r2SCAN+rVV10 run on single Al atom adsorbed on the Ir(111) surface at a biaxial tensile strain of 3% (remark: the program warned about an electronic state) finished: adatom–Ir bond length (shortest) at the most stable site = 2.42 Å, adsorption height at the most stable site, measured from the clean surface's topmost atom = 1.70 Å, Bader partial charge at the energetically preferred site = 1.54 e, abs(μ_spin) on the adatom (Hirshfeld, lowest site) = 0.00 μB, E_hcp − E_fcc = -0.245 eV